2H-SnS2 (P-3m1)
functional: PBE+D3(BJ)
mean atomic volume: 22.5 Å3/atom

hexagonal ScFe3Mn3Sn6 (P6mm), +1.5% (0001) biaxial strain
functional: DFT-PBE
magnetic moment per atom: 1.09 μB per atom

rhombohedral ordered Mg0.5Zn0.5O (R-3m)
functional: PET-OMAD-S+D3(BJ) (machine-learned potential)
mean atomic volume: 9.3 Å3/atom

orthorhombic perovskite LaMnO3, +0.8% (001) biaxial strain
functional: SevenNet-l3i5 (machine-learned potential)
strain energy: 0.899 meV atom⁻¹
average in-plane stress (tensile positive): 1.416 GPa